DFT results

2H-aluminum nitride, Hf substitutional on Al neighboring a Hf substitutional on Al (Hf(Al)–Hf(Al)), charge -1, spin 1/2, about Cs symmetry, nucleus: Al with 4 N at 1.80 to 1.90 Å, 3.2 Å from the atom with the most spin, mean of 2 alike / DD-PBE0 on HSE06 geometries / quadrupole coupling constant C_Q(²⁷Al): 4.13 MHz / Voronoi atomic spin population ρ: 0.004 electrons
sapphire (aluminum oxide), F substitutional on O neighboring a F substitutional on O (F(O)–F(O)), charge -1, spin 1/2, about C1 symmetry, nucleus: Al with 5 O at 1.84 to 2.06 Å, 2.61 Å from the atom with the most spin / r2SCAN on HSE06 geometries (remark: this charge is never the stable one) / quadrupole coupling constant C_Q(²⁷Al): -8.93 MHz / Voronoi atomic spin population ρ: 0.211 electrons